Calculated properties

According to GGA-PBEsol, YScZn4 in C2/m, No. 12 has a mean distance from the Zn site to its 10 nearest neighbours of 2.849 Å.